SiC (polytype 3C, space group F-43m, dopant Sb, C-site dopant occupancy 3.7%, concentration 1.8×10²¹ cm⁻³), periodic array of neutral dopants, at the undoped r2SCAN lattice, no spin-orbit coupling / DFT-r2SCAN (remark: not checked against measurements) / band velocity relative to the undoped band's (corrected for the array's band folding, at the Fermi surface) 0.99 / spectral weight kept by the unfolded band (at the Fermi surface) 81 % / share of the band on Sb (at the Fermi surface) 5.6 % / share of the band on the replaced atom before doping (at the Fermi surface) 1.1 %